Computed values

InGaZnO4, recoiling O atom, layered, Ga/Zn-ordered structure, axes b < a < c, bonded to 2 Ga and 2 Zn, 182-atom cell at 0 K, kicked along [0.08 1 0.03], 40° from pointing at a bonded neighbour, on a line that passes 0.6 Å from the O atom 3.2 Å ahead / r2SCAN molecular dynamics (remark: not checked against measurements) / energy stored in the relaxed damage (after a recoil of 17.2 eV) 5.82 eV
HfO2, Hf primary knock-on atom (PKA), monoclinic baddeleyite structure, axes a < b < c, β = 99°, bonded to 7 O, 192-atom cell at 0 K, kicked about 3° off the line of one of its bonds, away from that neighbour, 16° from pointing at a bonded neighbour, 68° from the c axis, on a line that passes 0.6 Å from the O atom 2.1 Å ahead, one trajectory after a recoil of 61.6 eV / RPBE on r2SCAN geometries (remark: not checked against measurements) / energy stored in the relaxed damage 9.23 eV